Simulation summary

HSE06 on r2SCAN geometries run on Ge-doped InAlP2 (P-4m2, 1.4×10²¹ cm⁻³, 12.5% of Al sites substituted), long-range-ordered alloy, regularly spaced neutral dopants, constrained to the pristine r2SCAN cell, no SO coupling (remark: not checked against measurements) finished: share of the conduction band edge on Ge = 4.7 %, spin splitting of the conduction band edge (minority minus majority) = 0.041 eV